1. ZrFe3Si2 [P6/mmm]: r2SCAN largest atomic moment 2.37 μB, magnetisation 0.00 T, size of the spin polarisation at Fermi level 0.00 %, lead of parallel spins over the best other order -111 meV per magnetic atom
2. NbLiO$_2$ [P6$_3$/mmc]: r2SCAN density 5.75 g/cm³, energy above competing phases -116 meV/atom, cohesive energy 6.03 eV/atom